r2SCAN gives CuAl3 intermetallic (Cmmm) a density of states within about 0.2 eV of the Fermi energy of 0.336 states/eV per atom and a Fermi-surface average of v_F of 10.59 10⁵ m/s.

revPBE gives titanium platinum silicide (TiPtSi2) (Pmmm) a density of states within about 0.2 eV of the Fermi energy of 0.543 states/eV per atom and a Fermi-surface average of v_F of 4.601 10⁵ m/s.